Al-substituted m-phase HfO<sub>2</sub> (P21/c) with an Al cation fraction of 6.25% and a compensating O-vacancy fraction of 1.56%, clamped to the polar phase's (001) plane at +1% biaxial strain, in its own lowest orientation, one quasi-random Hf30Al2O63 cell / HSE06 on r2SCAN+rVV10 geometries (remark: not checked against measurements) / offset of the highest occupied level from that of the polar Pca2_1 film, aligned at the anions 0.15 eV / CBM relative to the polar Pca21 film's CBM, anion-aligned 0.47 eV
monoclinic (P21/c) Hf0.5Zr0.5O2 with Ti on 6.25% of the cation sites, clamped to the polar phase's (111) plane at +2% biaxial strain, in its own lowest orientation, one quasi-random Hf15Zr15Ti2O64 cell / HSE06 on r2SCAN+rVV10 geometries (remark: not checked against measurements) / offset of the highest occupied level from that of the polar Pca2_1 film, aligned at the anions -0.13 eV / CBM relative to the polar Pca21 film's CBM, anion-aligned 0.05 eV
P21/c ZrO<sub>2</sub> with 6.25% of the cations replaced by Ti, clamped to the polar phase's (001) plane at -3% biaxial strain, in its own lowest orientation, one quasi-random Zr30Ti2O64 cell / HSE06 on r2SCAN+rVV10 geometries (remark: not checked against measurements) / offset of the highest occupied level from that of the polar Pca2_1 film, aligned at the anions -0.12 eV / CBM relative to the polar Pca21 film's CBM, anion-aligned -0.04 eV
polar orthorhombic HfO<sub>2</sub> with Si substituting for 6.25% of the cations, clamped to the polar phase's (001) plane at -2% biaxial strain, in its own lowest orientation, one quasi-random Hf30Si2O64 cell / HSE06 on r2SCAN+rVV10 geometries (remark: not checked against measurements) / offset of the highest occupied level from that of the polar Pca2_1 film, aligned at the anions 0.00 eV / CBM relative to the polar Pca21 film's CBM, anion-aligned 0.00 eV
polar orthorhombic (Pca21) Hf0.5Zr0.5O2 with Al on 6.25% of the cation sites and compensating vacancies on 1.56% of the O sites, clamped to the polar phase's (111) plane at -2% biaxial strain, in its own lowest orientation, one quasi-random Hf15Zr15Al2O63 cell / HSE06 on r2SCAN+rVV10 geometries (remark: not checked against measurements; the polar phase is strongly distorted; the best-oriented polar phase is strongly distorted) / offset of the highest occupied level from that of the polar Pca2_1 film, aligned at the anions 0.00 eV / CBM relative to the polar Pca21 film's CBM, anion-aligned 0.00 eV
polar orthorhombic (Pca21) Hf0.5Zr0.5O2 with Y on 6.25% of the cation sites and compensating vacancies on 1.56% of the O sites, clamped to the polar phase's (111) plane at -1% biaxial strain, in its own lowest orientation, one quasi-random Hf15Zr15Y2O63 cell / HSE06 on r2SCAN+rVV10 geometries (remark: not checked against measurements) / offset of the highest occupied level from that of the polar Pca2_1 film, aligned at the anions 0.00 eV / CBM relative to the polar Pca21 film's CBM, anion-aligned -0.01 eV
Sc-doped tetragonal (P42/nmc) Hf<sub>0.5</sub>Zr<sub>0.5</sub>O<sub>2</sub> with Sc on 6.25% of cation sites and compensating vacancies on 1.56% of O sites, clamped to the polar phase's (001) plane at 0% biaxial strain, in its own lowest orientation, one quasi-random Hf15Zr15Sc2O63 cell / HSE06 on r2SCAN+rVV10 geometries (remark: not checked against measurements) / offset of the highest occupied level from that of the polar Pca2_1 film, aligned at the anions -0.12 eV / CBM relative to the polar Pca21 film's CBM, anion-aligned 0.44 eV
Ge-doped antipolar orthorhombic Pbca Hf<sub>0.5</sub>Zr<sub>0.5</sub>O<sub>2</sub> with 6.25% of the cation sites occupied by Ge, clamped to the polar phase's (111) plane at -2% biaxial strain, in its own lowest orientation, one quasi-random Hf15Zr15Ge2O64 cell / HSE06 on r2SCAN+rVV10 geometries (remark: not checked against measurements) / offset of the highest occupied level from that of the polar Pca2_1 film, aligned at the anions 0.09 eV / CBM relative to the polar Pca21 film's CBM, anion-aligned -0.25 eV
orthorhombic Pca2₁ HfO<sub>2</sub>, clamped to the polar phase's (111) plane at -2% biaxial strain, in its own lowest orientation / HSE06 on r2SCAN+rVV10 geometries (remark: not checked against measurements) / offset of the highest occupied level from that of the polar Pca2_1 film, aligned at the anions 0.00 eV / CBM relative to the polar Pca21 film's CBM, anion-aligned 0.00 eV
magnesium-doped ZrO<sub>2</sub>, antipolar orthorhombic phase (Pbca), 3.12% of cation sites doped, 1.56% of oxygen sites vacant as compensation, clamped to the polar phase's (001) plane at +3% biaxial strain, in its own lowest orientation, one quasi-random Zr31MgO63 cell / HSE06 on r2SCAN+rVV10 geometries (remark: not checked against measurements) / offset of the highest occupied level from that of the polar Pca2_1 film, aligned at the anions -0.05 eV / CBM relative to the polar Pca21 film's CBM, anion-aligned 0.04 eV
Pca2₁ ZrO<sub>2</sub> with 3.12% Sr on cation sites, compensated by vacancies on 1.56% of O sites, clamped to the polar phase's (001) plane at +3% biaxial strain, in its own lowest orientation, one quasi-random Zr31SrO63 cell / HSE06 on r2SCAN+rVV10 geometries (remark: not checked against measurements) / offset of the highest occupied level from that of the polar Pca2_1 film, aligned at the anions -0.07 eV / CBM relative to the polar Pca21 film's CBM, anion-aligned 0.09 eV
tetragonal (P42/nmc) Hf0.5Zr0.5O2 with Ga on 6.25% of the cation sites and compensating vacancies on 1.56% of the O sites, clamped to the polar phase's (001) plane at 0% biaxial strain, in its own lowest orientation, one quasi-random Hf15Zr15Ga2O63 cell / HSE06 on r2SCAN+rVV10 geometries (remark: not checked against measurements; the tetragonal cell is distorted, and is tetragonal only on average) / offset of the highest occupied level from that of the polar Pca2_1 film, aligned at the anions -0.12 eV / CBM relative to the polar Pca21 film's CBM, anion-aligned 0.49 eV